Simulation summary

* Ca3CePt4 (Pm, monoclinic): r2SCAN meta-GGA ΔH_f -1.05 eV atom⁻¹
* NiS2O6F2 (P-3, trigonal): r²SCAN+U shear modulus 16 GPa, elastic modulus 35 GPa
* HfZrCu2Ga2 (Pmc2_1, orthorhombic): r2SCAN meta-GGA ΔH_f -0.47 eV atom⁻¹
* Al32C16OSe8S7 (I-4, tetragonal): r²SCANh calculated band gap with SOC 2.32 eV, volumetric mass density 3.23 g cm⁻³, energy relative to competing phases 40 meV atom⁻¹